Simulation summary

| Compound | Symmetry | Case | Functional | Result |
|---|---|---|---|---|
| C11b Pd2Hf | - | neutral Pd vacancy (V_Pd) | r2SCAN with the RPA's correction | palladium vacancy energy E_vac with the random-phase approximation (RPA) correction 2.27 eV |
| InLa3Se6(221) | Cmc21, no. 36 | - | r2SCAN+rVV10 | specific surface energy 0.60 J m⁻² |
| ZnCuSe2 | R3m, no. 160 | - | optB86b-vdW | net magnetic moment μ 0.00 μB per atom |
| Nd18BaTe21 | P-62m, no. 189 | - | r2SCAN+rVV10 | modulus of rigidity (G) 17 GPa; elastic modulus 45 GPa |